compound, space group, functional, result
Y3NiC4, Immm, DFT (r2SCAN), share of sunlight that a flat surface absorbs 55 %; plasmonic quality −ε1/ε2 at 633 nm 0.00; reflectance at 633 nm 42 %; share of daylight that a film 10 nm thick passes 44 %
Ga6PtPd2, P-3m1, DFT (r2SCAN), share of sunlight that a flat surface absorbs 22 %; plasmonic quality −ε1/ε2 at 633 nm 2.01; reflectance at 633 nm 80 %; transmittance of daylight through a film 10 nm thick 44 %; contrast of the reflectance between polarisations at 633 nm 0 points; ratio of the second-greatest to the greatest of the three principal plasma energies 1
AcTe, P63/mmc, DFT (r2SCAN), share of sunlight that a flat surface absorbs 49 %; transmittance of daylight through a film 200 nm thick 1 %
SnCu4Zr, F-43m, DFT (r2SCAN), share of sunlight that a flat surface absorbs 34 %; plasmonic quality −ε1/ε2 at 633 nm 0.49; reflectance at 633 nm 69 %; share of daylight that a film 10 nm thick passes 19 %
Y3H4Cl2, P-3m1, r2SCAN+rVV10, share of sunlight that a flat surface absorbs 66 %; plasmonic quality −ε1/ε2 at 633 nm 0.00; reflectance at 633 nm 38 %
ordered CaMg0.75Hg0.25, Im-3m, DFT (r2SCAN), share of sunlight that a flat surface absorbs 32 %; plasmonic quality −ε1/ε2 at 555 nm 0.38; reflectance at 555 nm 53 %; transmittance of daylight through a film 10 nm thick 35 %; contrast of the reflectance between polarisations at 555 nm 0 points
YNiAl2, Cmcm, DFT (r2SCAN), share of sunlight that a flat surface absorbs 44 %; plasmonic quality −ε1/ε2 at 532 nm 0.10; reflectance at 532 nm 54 %; transmittance of daylight through a film 10 nm thick 24 %; contrast of the reflectance between polarisations at 532 nm 9 points
Sn2PbLi2, P4/mmm, DFT (r2SCAN), share of sunlight that a flat surface absorbs 16 %; plasmonic quality −ε1/ε2 at 300 nm 0.32; reflectance at 300 nm 37 %; transmittance of daylight through a film 10 nm thick 23 %
CdPt2Ca2, Immm, DFT (r2SCAN), share of sunlight that a flat surface absorbs 45 %; plasmonic quality −ε1/ε2 at 633 nm 0.00; reflectance at 633 nm 43 %; transmittance of daylight through a film 10 nm thick 35 %; contrast of the reflectance between polarisations at 633 nm 19 points; mean ε2 of the transitions between bands from 800 to 2500 nm 16.6
Bi2SnSr, P4/mmm, r2SCAN+rVV10, share of sunlight that a flat surface absorbs 21 %; plasmonic quality −ε1/ε2 at 633 nm 1.31; reflectance at 633 nm 78 %; transmittance of daylight through a film 10 nm thick 25 %; contrast of the reflectance between polarisations at 633 nm 1 points; ratio of the second-greatest to the greatest of the three principal plasma energies 1
Pd3Ag5Cd8, P4/mmm, DFT (r2SCAN), share of sunlight that a flat surface absorbs 19 %; plasmonic quality −ε1/ε2 at 633 nm 3.28; reflectance at 633 nm 85 %; transmittance of daylight through a film 10 nm thick 49 %; contrast of the reflectance between polarisations at 633 nm 4 points; ratio of the second-greatest to the greatest of the three principal plasma energies 1
MgPdAl, P-62m, DFT (r2SCAN), share of sunlight that a flat surface absorbs 28 %; plasmonic quality −ε1/ε2 at 532 nm 0.92; reflectance at 532 nm 66 %; transmittance of daylight through a film 10 nm thick 32 %
Bi4PbHg3Cs2, P4mm, r2SCAN+rVV10, share of sunlight that a flat surface absorbs 44 %; plasmonic quality −ε1/ε2 at 633 nm 0.00; reflectance at 633 nm 45 %; transmittance of daylight through a film 10 nm thick 40 %; contrast of the reflectance between polarisations at 633 nm 1 points; ratio of the second-greatest to the greatest of the three principal plasma energies 1
BaTl6, R-3, DFT (r2SCAN), share of sunlight that a flat surface absorbs 23 %; plasmonic quality −ε1/ε2 at 633 nm 1.05; reflectance at 633 nm 76 %; transmittance of daylight through a film 10 nm thick 22 %; contrast of the reflectance between polarisations at 633 nm 0 points
In3Pt2, P-3m1, DFT (r2SCAN), share of sunlight that a flat surface absorbs 43 %; plasmonic quality −ε1/ε2 at 532 nm 0.09; reflectance at 532 nm 54 %; transmittance of daylight through a film 10 nm thick 20 %; contrast of the reflectance between polarisations at 532 nm 1 points; ratio of the second-greatest to the greatest of the three principal plasma energies 1
IrB, Cmcm, DFT (r2SCAN), share of sunlight that a flat surface absorbs 54 %; plasmonic quality −ε1/ε2 at 633 nm 0.00; reflectance at 633 nm 47 %; transmittance of daylight through a film 10 nm thick 23 %; contrast of the reflectance between polarisations at 633 nm 9 points; mean ε2 of the transitions between bands from 800 to 2500 nm 7.4